Q: What does MACE-MPA-0 (machine-learned potential) give for Fe₂PdAl₃ in #164?
A: The E_form is -0.48 eV atom⁻¹.

Q: What does SevenNet-0 (machine-learned potential) give for Ti3S in R-3c (remark: doubtful: it relaxed to a cell whose proportions differ from the given one's by over 8%)?
A: The compression modulus is 106 GPa.

Q: What does MACE-MPA-0 (machine-learned potential) give for Mg₂ZnCd₂O₅ in #44?
A: The volume is 14.0 Å3/atom.

Q: What does HSE06 give for LuCuGe in #194 (with the lattice vectors of LuCuSi) (remark: without LO-TO splitting)?
A: The highest phonon wavenumber at q = 0 (without LO–TO splitting) is 267 cm⁻¹.

Task: estimate the PET-OMAD-S (machine-learned potential) result for α-Pt₂Si ((100) plane strained biaxially by -1.2%).
Answer: wavenumber of the lowest-lying optical phonon at the Brillouin zone centre (negative if imaginary) 159.9 cm⁻¹

Task: estimate the LDA result for Na₂PtP₂ in #63.
Answer: volume 19.8 Å3/atom

Q: What does vdW-DF2 give for Ta₄AlSi in #97?
A: The wavenumber of the lowest-lying optical phonon at the Brillouin zone centre (negative if imaginary) is 91.67 cm⁻¹.

Task: estimate the MACE-MPA-0 (machine-learned potential) result for Al2STeSe in Cc.
Answer: compression modulus 30 GPa

Task: estimate the r2SCAN+rVV10 result for LiInP in #164.
Answer: calculated lowest direct bandgap 0.996 eV

Task: estimate the HSE06 result for Al₄NP₂Sb in #115.
Answer: E_form -0.51 eV atom⁻¹

Task: estimate the N12-SX result for ScRhIr₂ in #123.
Answer: mean density of states in a window of roughly ±0.2 eV centred on E_F 0.676 states/eV per atom and Fermi-surface average of v_F 5.891 10⁵ m/s

Q: What does PBEsol give for La₂In₃Sn in #8?
A: The speed of sound (longitudinal, polycrystalline) is 3.730 km s⁻¹, the transverse sound velocity v_t of the polycrystalline aggregate is 2.102 km s⁻¹ and the Debye temperature derived from elastic moduli is 230.9 K.